Computed values

[rev-vdW-DF2] NiSnO2Cl2 [Pmm2], sheet, 2 layers: net magnetic moment μ = 0.3 μB per atom
[PBE] Ru6LaDyB4 [P6/mmm]: net magnetic moment μ = 0.4 μB per atom